r²SCAN gives Mg on Si's site next to interstitial C in 4H-SiC (P63mc) (4H polytype, charge +1, Cs symmetry) a carbon–carbon bond distance (shortest in the defect centre) of 1.516 Å, a ⟨d(Mg–C)⟩ over 2 C neighbors of the defect Mg of 1.901 Å and a net spin magnetic moment of 1 μB.